## IrPdSb6 (C2/m)
r²SCAN+rVV10 results
ΔE_f: -0.28 eV per atom

## MgSn(SO4)3 (R3c)
r2SCAN results
ΔE_f: -1.71 eV per atom

## MoNi2Rh6 (C2/m)
r2SCAN results
ΔE_f: -0.08 eV per atom

## Pd8Ga2Sb (C2/m)
r2SCAN results
ΔE_f: -0.49 eV per atom